r2SCAN meta-GGA gives ZrTa6B4C5 (No. 166) a ρ of 12.58 g/cm³, a ΔE vs. competing phases of 7 meV per atom, an atomization energy per atom of 8.03 eV atom⁻¹ and a DOS(EF) of 0.24 per eV per atom.
r2SCAN meta-GGA predicts that Ba3Si2B6O16 (No. 2) has a ρ of 4.22 g/cm³ and an atomization energy per atom of 6.60 eV atom⁻¹.
r2SCAN meta-GGA predicts that LuNiSi (P-62m) has a shear modulus of 76 GPa and an E of 192 GPa.
r2SCAN meta-GGA gives CsLiCd3O4 (No. 11) an electronic part of the relative permittivity at the r²SCAN level of 4.69.
r2SCAN meta-GGA predicts that La5NiPb3 (No. 193) has a V/N of 32.2 Å³/atom.
r2SCAN meta-GGA predicts that uranium monosilicide (USi) (No. 63) (non-spin-polarized) has a V/N of 18.6 Å³/atom.
r2SCAN+U predicts that NiMnF6 (No. 148) has a ρ of 4.12 g/cm³ and a ΔE vs. competing phases of -85 meV per atom.
r2SCAN meta-GGA predicts that YCoSi3 (No. 107) has a heat of formation of -0.62 eV atom⁻¹.
r2SCAN meta-GGA gives AcSbTe (No. 129) a ρ of 7.68 g/cm³, a ΔE vs. competing phases of 9 meV per atom, an atomization energy per atom of 4.26 eV atom⁻¹ and a DOS(EF) of 0.15 per eV per atom.
rev-vdW-DF2 predicts that TlBeCl4 (P-3) has a net magnetization of 0.00 μ_B/atom.
r2SCAN+rVV10 gives NbSiBr6Cl2 (No. 12) a net magnetization of 0.00 μ_B/atom.
r2SCAN+U+rVV10 fit to orders predicts that LiVCl3 (No. 182) (transition: Néel) has a θCW (fit to energies of magnetic configurations) of -608 K, a magnon bandwidth from energy mapping of 94 meV and a spin-wave velocity vsw from exchange constants fitted to different magnetic orders of 42.3 km s⁻¹.